Simulation summary

r²SCAN+rVV10 predicts that Tl$_2$Li$_2$GeTe$_4$ in Fmm2 has a V/N of 29 A^3/atom. HSE06 gives Bi$_2$LaO$_4$I in P4/mmm (temperature: 300) a HSE06 lattice thermal conductivity κ$_{lat}$ in the c direction at 300 K from the phonon Boltzmann equation of 1.04 W/(m K).